Crystal	Space group	Method	Shear modulus (Hill average) [GPa]	Young's modulus (Hill average) [GPa]	Highest zone-centre vibration of the computed cell [cm⁻¹]	Energy relative to the Fm-3m order [meV/atom]	Poisson's ratio (Hill average)
RuCuZn2	Pm-3m	MACE-MPA-0 (machine-learned potential)	41.00	111.6	211.0	-4.295	0.361